* Ba2FeNbO6 [Amm2], no spin: GGA-PBE total energy with respect to the ferromagnetically initialised solution 1004 meV per Fe atom
* FeYAsS [P4/nmm], no spin: SCAN (remark: doubtful: it includes the strain energy of another functional's geometry) total energy with respect to the ferromagnetically initialised solution 412.6 meV per Fe atom
* monoclinic NaFeSn$_{2}$O$_{6}$ [C2/c], spin-restricted: GGA-PBEsol total energy with respect to the ferromagnetically initialised solution 188.8 meV per Fe atom
* LuFe2O4 [R-3m], no spin: optB88-vdW (remark: doubtful: it includes the strain energy of another functional's geometry) total energy with respect to the ferromagnetically initialised solution 605.3 meV per Fe atom